First-principles data

Task: estimate the PET-MAD-S 1.6 (machine-learned potential) result for an ultrathin sheet of TaMoTe₄ (in-plane ε_xx = ε_yy = +3%).
Answer: energy difference ΔE with respect to the unstrained lattice 18.44 meV/atom and mean normal membrane stress (tension positive) 2.528 N/m

Task: estimate the PBE+D3(BJ) result for BiSbTe3 (space group R3m) (-2.25% biaxial strain in the (0001) plane, other dimensions held).
Answer: energy difference ΔE with respect to the unstrained lattice 10.59 meV/atom and mean in-plane stress (negative in compression) -2.435 GPa

Task: estimate the Tersoff (force field) result for GeSi₂ (space group P3̄m1, No. 164) ((0001) in-plane biaxial strain of +2%, no out-of-plane cell relaxation).
Answer: energy difference ΔE with respect to the unstrained lattice 11.27 meV/atom and mean in-plane stress (negative in compression) 4.147 GPa

Task: estimate the PET-OMat-S (machine-learned potential) result for HgZnSnS₄ (space group I4̄, No. 82) (uniaxial strain ∥ [110]: -1.5%).
Answer: energy difference ΔE with respect to the unstrained lattice 0.700 meV/atom and uniaxial tensile stress (negative in compression) -0.587 GPa

Task: estimate the GFN1-xTB (tight binding) result for Bi2Se (space group P-3m1) (+3.6% uniaxial strain along [11-20], other dimensions held) (remark: doubtful: it relaxed to a cell whose proportions differ from the given one's by over 8%).
Answer: energy difference ΔE with respect to the unstrained lattice -8.066 meV/atom and uniaxial tensile stress (negative in compression) 0.894 GPa

Q: What does PET-MAD-S 1.6 (machine-learned potential) give for CuInAsCl (space group I2₁2₁2₁, No. 24) (+3.6% (001) biaxial strain)?
A: The energy difference ΔE with respect to the unstrained lattice is 9.198 meV/atom and the mean in-plane stress (negative in compression) is 1.668 GPa.

Task: estimate the PET-OMAD-S (machine-learned potential) result for Ta₃VW₂N₆ (space group Pmm2, No. 25) (-1.5% (001) biaxial strain).
Answer: energy difference ΔE with respect to the unstrained lattice 10.15 meV/atom and mean in-plane stress (negative in compression) -11.03 GPa

Q: What does PET-MAD-S 1.6 (machine-learned potential) give for KAgO (space group I4/mmm, No. 139) (shear strain of +4.5% between the [110] and [001] directions)?
A: The energy difference ΔE with respect to the unstrained lattice is 1.268 meV/atom and the shear stress τ is 0.400 GPa.